We ran r2SCAN+rVV10 on the etch step (*O)SiF3 + H2O(g) → *OH + SiF3(OH)(g) (H2O breaking the last Si-O back bond; once the site has reacted with 2 HF) on α-cristobalite SiO2(101) at 4.9 NH2/nm² (1.63 nm² cell) (remark: the surface is metastable, as it has a lower form) and found that its length of the newly formed O–H bond in the product is 0.97 Å.